With DFT-PBEsol, we obtain for Mg2ScAu (space group F-43m, No. 216) a density of states within about 0.2 eV of the Fermi energy of 0.488 states/eV per atom, an average band velocity magnitude at E_F of 3.851 10⁵ m/s, an isotropic shear modulus μ (Hill approximation) of 36.83 GPa, a VRH-averaged elastic modulus E of 94.87 GPa, an elastic modulus C11 of 94.67 GPa and an elastic modulus C12 of 64.38 GPa.
Calculations on gallium(I) bromide (space group C2/m, No. 12) (with the lattice vectors of GaCl) with PET-OMAD-S+D3(BJ) (machine-learned potential) (remark: without LO-TO splitting) yield a highest Γ-point phonon frequency of 339 1/cm.
Calculations on 2H-niobium diselenide ([1-100]–[0001] shear strain: +1.5%) with HSE06+D3(BJ) yield a calculated band gap E_g of 0.00 eV. In the lab, unstrained NbSe2 (2H, P63/mmc) shows a band gap of 0 eV (a metal, no gap).
With DD-RSH-CAM, we obtain for CsRbTeF6 (space group P3, No. 143) (+1% biaxial strain in (0001), no Poisson relaxation) a calculated smallest valence-to-conduction band gap at the same k-point of 9.164 eV.
Calculations on Sr2PdSn3 (space group Cm, No. 8) with hybrid DFT (HSE06) yield a density of states within about 0.2 eV of the Fermi energy of 0.232 states/eV per atom, an isotropic shear modulus μ (Hill approximation) of 29.33 GPa, a VRH-averaged elastic modulus E of 73.76 GPa, a VRH Poisson's ratio of 0.257, a longitudinal acoustic velocity (polycrystalline average) of 3.746 km s⁻¹ and a shear sound speed (polycrystalline) of 2.141 km s⁻¹.
With HISS, we obtain for LiRuAs2O6 (space group R3, No. 146) (remark: not the ground state; doubtful) a calculated band gap E_g of 2.63 eV.
With MACE-MPA-0 (machine-learned potential), we obtain for ordered Cs1.5Rb1.5AuBr2 (space group C2/m, No. 12) a formation energy per atom of -1.37 eV atom⁻¹.
With DFT-PBEsol, we obtain for ordered PdAl0.5In1.5 (space group Pn-3m, No. 224) a volume of 20.4 Å^3/atom.